At the r2SCAN level, lithium metavanadate [C2/c, no. 15] (nonmagnetic calculation) shows an E_f of -2.5 eV/atom.
According to r2SCAN, calcium bromide iodide [I4/m, no. 87] has an E_f of -2.1 eV/atom.
At the r2SCAN+rVV10 level, Li2Al2SeSCl4 [P-1, no. 2] shows an E_f of -1.7 eV/atom.
At the r2SCAN level, Li2MnGe [F-43m, no. 216] shows an E_f of -0.3 eV/atom.